1. ZrPtP (P-6m2), wavelength: 633, thickness: 10: DFT (PBEsol) yellowness b* 0.00, chroma C* 2, share of sunlight that a flat surface absorbs 51 %, transmittance of daylight through a film 10 nm thick 24 %, width of the hyperbolic range of photon energy 0.00 eV, contrast of the reflectance between polarisations at 633 nm 5 points